{"formula": "Ga interstitial in hydrogenated amorphous silicon carbonitride (a-SiCN:H, 39 at.% H)", "case": "energetically preferred site of each cell, arithmetic mean over cells", "xc": "PBEsol on r²SCAN geometries", "remark": "not checked against measurements; the glass is a bond-switching model; inside a band", "transition level above valence band (+3/+1) [eV]": -0.45}
{"formula": "amorphous SiO2 with 4.1 OH per nm²", "xc": "HSE06//r²SCAN+rVV10", "remark": "one small patch, and a learned potential made the glass; the surface is metastable, as it has a lower form; a thin slab's edges, which may be those of its other face", "valence band maximum relative to the vacuum level [eV]": -9.09, "conduction band minimum relative to the vacuum level [eV]": -1.75}
{"formula": "single F-for-Si substitution 5.0 Å under the mixed Si–Ti termination of TiSi(210)", "case": "axes b < c < a, F relaxes off the site", "xc": "r²SCAN+rVV10 on rescaled rev-vdW-DF2 geometries", "remark": "the same calculation in rev-vdW-DF2 missed its lab check on pure metals", "substitution energy (F taken from gaseous HF minus ½ H2, Si returned to solid Si) [eV]": 1.38}
{"formula": "Ge(110) surface with all other surface sites capped by H", "case": "reaction PH3(g) → PH2* + H* (dissociative adsorption) at two bonded surface atoms (bare Ge and bare Ge), slab model with a 1.36 nm² lateral cell", "xc": "transition-state theory on RPBE//r²SCAN+rVV10", "remark": "r2SCAN+rVV10 missed its lab check on barriers", "log10 of the rate of crossing the barrier in s⁻¹ (from the gas at 1 Torr, per free site, 300 °C)": -4.0, "log10 of the rate of crossing the barrier in s⁻¹ (from the gas at 1 Torr, per free site, 400 °C)": -3.1, "log10 of the rate of crossing the barrier in s⁻¹ (from the gas at 1 Torr, per free site, 500 °C)": -2.4}
{"formula": "gaseous HfF3Cl", "xc": "PBE0-D3(BJ)", "Hf-F distance (centre to ligand) [Å]": 1.881, "Hf-Cl distance (centre to ligand) [Å]": 2.324, "intrinsic atomic orbital charge on the central Hf [e]": 1.81, "Bader charge on the central Hf [e]": 2.73}
{"formula": "B19 CdMg", "case": "after r2SCAN structural relaxation, unit cell with b < a < c", "xc": "PBEsol + Boltzmann transport with a constant relaxation time", "remark": "the same calculation in r2SCAN missed its lab check on Hall coefficients for a constant mean free path", "ordinary weak-field Hall coefficient at 295 K (negative if electron-like) (field along a) [×10⁻¹⁰ m³/C]": 0.829, "ordinary weak-field Hall coefficient at 295 K (negative if electron-like) (field along b) [×10⁻¹⁰ m³/C]": 0.390, "ordinary weak-field Hall coefficient at 295 K (negative if electron-like) (field along c) [×10⁻¹⁰ m³/C]": 1.54, "ordinary weak-field Hall coefficient at 295 K (negative if electron-like) (averaged over directions) [×10⁻¹⁰ m³/C]": 0.921}
{"formula": "Ir(MeCp)(cod) adsorbed on Ir(111) precovered with 0.6 (MeCp) per nm²", "case": "1.61 nm² cell, cod: 1,5-cyclooctadiene", "xc": "rev-vdW-DF2", "remark": "this method missed its lab check on clean surfaces", "adsorption energy (negative if bound) [eV]": -1.16}
{"formula": "gaseous Ta(GeH3)Cl4", "case": "name: tetrachloro(germyl)tantalum", "xc": "B2GP-PLYP-D3(BJ)//ωB97X-D3(BJ)", "remark": "not checked against measurements", "vertical ionization energy [eV]": 9.47, "adiabatic ionization energy (the cation is rearranged) [eV]": 8.24, "vertical electron affinity [eV]": 1.91, "adiabatic electron affinity [eV]": 2.31, "anion vertical detachment energy [eV]": 2.68}
{"formula": "gaseous WHF", "case": "name: fluorohydridotungsten", "xc": "CCSD(T)//ωB97X-D3(BJ)", "remark": "not checked against measurements; a ground state's spin is unsure", "adiabatic electron affinity [eV]": 1.25, "anion vertical detachment energy [eV]": 1.36}
{"formula": "slab model of the orthorhombic Pca21 Hf0.5Zr0.5O2 (011) surface (free-standing, 8 cation layers)", "case": "[001] polar axis, Hf and Zr on alternating atomic planes, H2O adsorbed on both surfaces at 4 per 37 Å² each", "xc": "r²SCAN+rVV10", "remark": "not checked against measurements", "change from the bulk in the spacing between cation layers 1 and 2 (counted from the polarization's positive face) [%]": -8.3, "change from the bulk in the spacing between cation layers 2 and 3 (counted from the polarization's positive face) [%]": 3.6, "change from the bulk in the spacing between cation layers 3 and 4 (counted from the polarization's positive face) [%]": 0.1, "change from the bulk in the spacing between cation layers 4 and 5 (counted from the polarization's positive face) [%]": 1.9, "change from the bulk in the spacing between cation layers 5 and 6 (counted from the polarization's positive face) [%]": -0.2, "change from the bulk in the spacing between cation layers 6 and 7 (counted from the polarization's positive face) [%]": -0.5}
{"formula": "the gas-phase ion-pair formation e⁻ + GaMe2(Me-amd) → GaMe2⁺ + Me-amd⁻ + e⁻", "case": "Me-amd: N,N'-dimethylacetamidinato", "xc": "r²SCAN-D4//ωB97X-D3(BJ)", "remark": "not checked against measurements", "thermochemical threshold energy at 0 K [eV]": 8.39}
{"formula": "the gas-phase dissociation TaF4Cl → TaF3Cl + F", "xc": "ωB97M-V//ωB97X-D3(BJ)", "remark": "not checked against measurements", "bond dissociation energy at 0 K [eV]": 5.84}